Simulation summary

compound; space group; system; functional; remark; formation energy E_f [eV]
Al6P5Sb; C2, No. 5; neutral phosphorus-on-aluminum antisite (PAl) (site 2 of 3), pure-element reservoirs, 36-atom supercell; SevenNet-0+D3(BJ) (machine-learned potential); -; 1.43
MoZr2Hf2C5; R3m, No. 160; neutral carbon vacancy (VC) (site 4 of 5), pure-element reservoirs, 30-atom supercell; PET-MAD-S 1.6 (machine-learned potential); -; -0.44
GaPt5P; P4/mmm, No. 123; neutral gallium vacancy (VGa), pure-element reservoirs, 28-atom supercell; PET-OMAD-S (machine-learned potential); -; 2.54
Ta5HfC6; C2/m, No. 12; neutral carbon vacancy (VC) (site 1 of 2), pure-element reservoirs, 36-atom supercell; r2SCAN+SOC; doubtful: it includes the strain energy of another functional's geometry; 0.85